Computed values

crystal	symmetry	case	method	remark	isotropic ⁴⁵Sc hyperfine coupling a [MHz]	axial ⁴⁵Sc hyperfine coupling b (A∥ = a + 2b) [MHz]
wurtzite AlN	P63mc	Sc on Al's site next to Zr on Al's site, charge 0, spin 1/2, about C1 symmetry, nucleus: Sc with 4 N at 2.05 to 2.10 Å, part of the defect, 3.02 Å from the atom with the most spin	PBEsol on HSE06 geometries	transition-metal guests' couplings missed their lab check; the orbital term is left out, and may be large	11.6	27.6
ferroelectric orthorhombic hafnium dioxide	-	complex formed by magnesium substituting for hafnium and scandium substituting for hafnium, charge 0, spin 1/2, about C1 symmetry, nucleus: Sc with 6 O at 2.02 to 2.26 Å, part of the defect, 4.17 Å from the atom with the most spin	hybrid DFT (HSE06)	transition-metal guests' couplings missed their lab check; a lower, rearranged state exists; the electron may be partly the host's own	-0.27	0.43